First-principles data

Ge1 La1 Pd2 Pt1 in I4mm, No. 107; DFT-r2SCAN; Drude plasma frequency: 3.82 eV; r.m.s. Fermi speed: 4.70 ×10⁵ m/s; ρ0λ product: 16.6 ×10⁻¹⁶ Ω m²; lowest plasma frequency ωp: 3.50 eV; Drude plasma energy (maximum over directions): 4.39 eV; electrical resistivity times electron mean free path (ρ·λ) for transport along the best axis: 13.8 ×10⁻¹⁶ Ω m²
Sc2Ni2Be in C2/c; DFT-r2SCAN; Drude plasma frequency: 3.35 eV; r.m.s. Fermi speed: 2.92 ×10⁵ m/s; ρ0λ product: 14.5 ×10⁻¹⁶ Ω m²; lowest plasma frequency ωp: 2.35 eV; Drude plasma energy (maximum over directions): 4.16 eV; electrical resistivity times electron mean free path (ρ·λ) for transport along the best axis: 10.4 ×10⁻¹⁶ Ω m²
Bi3 Hf5 Zn1 in P6_3/mcm, No. 193; DFT-r2SCAN; Drude plasma frequency: 2.55 eV; r.m.s. Fermi speed: 3.88 ×10⁵ m/s; ρ0λ product: 31.6 ×10⁻¹⁶ Ω m²; lowest plasma frequency ωp: 2.38 eV; Drude plasma energy (maximum over directions): 2.86 eV; electrical resistivity times electron mean free path (ρ·λ) for transport along the best axis: 26.4 ×10⁻¹⁶ Ω m²
ZrMnC in P-62m; DFT-r2SCAN; Drude plasma frequency: 2.56 eV; r.m.s. Fermi speed: 2.49 ×10⁵ m/s; ρ0λ product: 21.6 ×10⁻¹⁶ Ω m²; lowest plasma frequency ωp: 1.84 eV; Drude plasma energy (maximum over directions): 3.59 eV; electrical resistivity times electron mean free path (ρ·λ) for transport along the best axis: 10.8 ×10⁻¹⁶ Ω m²
Ta4GeC2S in P-6m2; DFT-r2SCAN; Drude plasma frequency: 4.96 eV; r.m.s. Fermi speed: 5.89 ×10⁵ m/s; ρ0λ product: 12.8 ×10⁻¹⁶ Ω m²; lowest plasma frequency ωp: 4.85 eV; Drude plasma energy (maximum over directions): 5.02 eV; electrical resistivity times electron mean free path (ρ·λ) for transport along the best axis: 12.3 ×10⁻¹⁶ Ω m²
Al1 Ba2 Mg1 Si2 in Ibam, No. 72; DFT-r2SCAN; Drude plasma frequency: 2.25 eV; r.m.s. Fermi speed: 2.94 ×10⁵ m/s; ρ0λ product: 33.5 ×10⁻¹⁶ Ω m²; lowest plasma frequency ωp: 1.82 eV; Drude plasma energy (maximum over directions): 2.44 eV; electrical resistivity times electron mean free path (ρ·λ) for transport along the best axis: 28.3 ×10⁻¹⁶ Ω m²
As2 Cu1 Pd8 in Cm, No. 8; DFT-r2SCAN; Drude plasma frequency: 3.40 eV; r.m.s. Fermi speed: 3.92 ×10⁵ m/s; ρ0λ product: 17.8 ×10⁻¹⁶ Ω m²; lowest plasma frequency ωp: 2.88 eV; Drude plasma energy (maximum over directions): 4.12 eV; electrical resistivity times electron mean free path (ρ·λ) for transport along the best axis: 12.9 ×10⁻¹⁶ Ω m²
Co1 Mn1 P2 Sr1 in I-4m2, No. 119; DFT-r2SCAN; Drude plasma frequency: 2.80 eV; r.m.s. Fermi speed: 4.02 ×10⁵ m/s; ρ0λ product: 27.5 ×10⁻¹⁶ Ω m²; lowest plasma frequency ωp: 2.76 eV; Drude plasma energy (maximum over directions): 2.81 eV; electrical resistivity times electron mean free path (ρ·λ) for transport along the best axis: 27.2 ×10⁻¹⁶ Ω m²
Ag3 Au8 In2 in Cmmm, No. 65; DFT-r2SCAN; Drude plasma frequency: 6.18 eV; r.m.s. Fermi speed: 9.96 ×10⁵ m/s; ρ0λ product: 14.0 ×10⁻¹⁶ Ω m²; lowest plasma frequency ωp: 5.90 eV; Drude plasma energy (maximum over directions): 6.41 eV; electrical resistivity times electron mean free path (ρ·λ) for transport along the best axis: 13.3 ×10⁻¹⁶ Ω m²
Ca2 Co17 in R-3m, No. 166; DFT-r2SCAN; Drude plasma frequency: 4.17 eV; r.m.s. Fermi speed: 3.51 ×10⁵ m/s; ρ0λ product: 16.7 ×10⁻¹⁶ Ω m²; lowest plasma frequency ωp: 4.10 eV; Drude plasma energy (maximum over directions): 4.31 eV; electrical resistivity times electron mean free path (ρ·λ) for transport along the best axis: 15.8 ×10⁻¹⁶ Ω m²
V3 Zn4 in P2_1/m, No. 11; DFT-r2SCAN; Drude plasma frequency: 2.55 eV; r.m.s. Fermi speed: 2.90 ×10⁵ m/s; ρ0λ product: 23.6 ×10⁻¹⁶ Ω m²; lowest plasma frequency ωp: 2.02 eV; Drude plasma energy (maximum over directions): 3.08 eV; electrical resistivity times electron mean free path (ρ·λ) for transport along the best axis: 16.2 ×10⁻¹⁶ Ω m²
Ga2 Ge2 La3 in C2/m, No. 12; DFT-r2SCAN; Drude plasma frequency: 2.73 eV; r.m.s. Fermi speed: 3.77 ×10⁵ m/s; ρ0λ product: 26.8 ×10⁻¹⁶ Ω m²; lowest plasma frequency ωp: 2.47 eV; Drude plasma energy (maximum over directions): 2.91 eV; electrical resistivity times electron mean free path (ρ·λ) for transport along the best axis: 24.7 ×10⁻¹⁶ Ω m²
B2 Pt13 in P-1, No. 2; DFT-r2SCAN; Drude plasma frequency: 6.88 eV; r.m.s. Fermi speed: 7.02 ×10⁵ m/s; ρ0λ product: 7.72 ×10⁻¹⁶ Ω m²; lowest plasma frequency ωp: 6.52 eV; Drude plasma energy (maximum over directions): 7.14 eV; electrical resistivity times electron mean free path (ρ·λ) for transport along the best axis: 7.32 ×10⁻¹⁶ Ω m²
Ca5 Ga9 in Cmcm, No. 63; DFT-r2SCAN; Drude plasma frequency: 2.47 eV; r.m.s. Fermi speed: 4.85 ×10⁵ m/s; ρ0λ product: 40.8 ×10⁻¹⁶ Ω m²; lowest plasma frequency ωp: 1.75 eV; Drude plasma energy (maximum over directions): 3.26 eV; electrical resistivity times electron mean free path (ρ·λ) for transport along the best axis: 24.9 ×10⁻¹⁶ Ω m²
Ni2 Sr1 Ti1 in P4/mmm, No. 123; DFT-r2SCAN; Drude plasma frequency: 3.81 eV; r.m.s. Fermi speed: 3.84 ×10⁵ m/s; ρ0λ product: 14.1 ×10⁻¹⁶ Ω m²; lowest plasma frequency ωp: 2.49 eV; Drude plasma energy (maximum over directions): 4.32 eV; electrical resistivity times electron mean free path (ρ·λ) for transport along the best axis: 11.8 ×10⁻¹⁶ Ω m²
Mo1 Sb1 in P4/nmm, No. 129; r2SCAN+rVV10; Drude plasma frequency: 4.46 eV; r.m.s. Fermi speed: 5.76 ×10⁵ m/s; ρ0λ product: 15.1 ×10⁻¹⁶ Ω m²; lowest plasma frequency ωp: 1.41 eV; Drude plasma energy (maximum over directions): 5.37 eV; electrical resistivity times electron mean free path (ρ·λ) for transport along the best axis: 10.5 ×10⁻¹⁶ Ω m²
Fe3 In2 S2 in R-3m, No. 166; DFT-r2SCAN; Drude plasma frequency: 3.54 eV; r.m.s. Fermi speed: 3.95 ×10⁵ m/s; ρ0λ product: 17.8 ×10⁻¹⁶ Ω m²; lowest plasma frequency ωp: 2.53 eV; Drude plasma energy (maximum over directions): 3.96 eV; electrical resistivity times electron mean free path (ρ·λ) for transport along the best axis: 14.2 ×10⁻¹⁶ Ω m²
Cr1 Ni1 Rh6 in P4/mmm, No. 123; DFT-r2SCAN; Drude plasma frequency: 6.60 eV; r.m.s. Fermi speed: 4.94 ×10⁵ m/s; ρ0λ product: 5.90 ×10⁻¹⁶ Ω m²; lowest plasma frequency ωp: 6.40 eV; Drude plasma energy (maximum over directions): 6.70 eV; electrical resistivity times electron mean free path (ρ·λ) for transport along the best axis: 5.82 ×10⁻¹⁶ Ω m²
B2 In2 Rh6 Sn3 in P-62m, No. 189; DFT-r2SCAN; Drude plasma frequency: 3.53 eV; r.m.s. Fermi speed: 5.15 ×10⁵ m/s; ρ0λ product: 21.6 ×10⁻¹⁶ Ω m²; lowest plasma frequency ωp: 3.27 eV; Drude plasma energy (maximum over directions): 3.99 eV; electrical resistivity times electron mean free path (ρ·λ) for transport along the best axis: 16.7 ×10⁻¹⁶ Ω m²
Au2 Pd6 Pt1 in C2/m, No. 12; DFT-r2SCAN; Drude plasma frequency: 4.69 eV; r.m.s. Fermi speed: 3.42 ×10⁵ m/s; ρ0λ product: 10.4 ×10⁻¹⁶ Ω m²; lowest plasma frequency ωp: 4.46 eV; Drude plasma energy (maximum over directions): 5.10 eV; electrical resistivity times electron mean free path (ρ·λ) for transport along the best axis: 9.39 ×10⁻¹⁶ Ω m²
Ag1 Ga1 La1 in P-6m2, No. 187; DFT-r2SCAN; Drude plasma frequency: 2.64 eV; r.m.s. Fermi speed: 3.62 ×10⁵ m/s; ρ0λ product: 28.9 ×10⁻¹⁶ Ω m²; lowest plasma frequency ωp: 2.47 eV; Drude plasma energy (maximum over directions): 2.72 eV; electrical resistivity times electron mean free path (ρ·λ) for transport along the best axis: 28.2 ×10⁻¹⁶ Ω m²
La3 Pd1 Ru2 in P4/mmm, No. 123; DFT-r2SCAN; Drude plasma frequency: 3.90 eV; r.m.s. Fermi speed: 5.98 ×10⁵ m/s; ρ0λ product: 20.3 ×10⁻¹⁶ Ω m²; lowest plasma frequency ωp: 2.10 eV; Drude plasma energy (maximum over directions): 4.54 eV; electrical resistivity times electron mean free path (ρ·λ) for transport along the best axis: 15.2 ×10⁻¹⁶ Ω m²
Ir4 Sn1 Y5 in P4/mmm, No. 123; DFT-r2SCAN; Drude plasma frequency: 3.93 eV; r.m.s. Fermi speed: 6.18 ×10⁵ m/s; ρ0λ product: 21.5 ×10⁻¹⁶ Ω m²; lowest plasma frequency ωp: 3.56 eV; Drude plasma energy (maximum over directions): 4.10 eV; electrical resistivity times electron mean free path (ρ·λ) for transport along the best axis: 19.8 ×10⁻¹⁶ Ω m²
Mg1 Pd3 Sb1 in P2/m, No. 10; DFT-r2SCAN; Drude plasma frequency: 4.10 eV; r.m.s. Fermi speed: 5.86 ×10⁵ m/s; ρ0λ product: 18.4 ×10⁻¹⁶ Ω m²; lowest plasma frequency ωp: 3.49 eV; Drude plasma energy (maximum over directions): 4.87 eV; electrical resistivity times electron mean free path (ρ·λ) for transport along the best axis: 13.4 ×10⁻¹⁶ Ω m²